Simulation summary

- α-cristobalite SiO2(101) with 4.9 single silanols per nm², band of the O-H stretch of weakly hydrogen-bonded OH bonded to Si (one mode per cell) at the reacting site before the step O-SiMe3* + SiH2Cl2 → O-SiH2Cl* + SiMe3Cl (earlier: SiMe3(NMe2) binds at O-H and loses NMe2 as HNMe2), 1.6 nm² cell: rev-vdW-DF2 d_avg of the bonds involved in the stretching mode 0.981 angstrom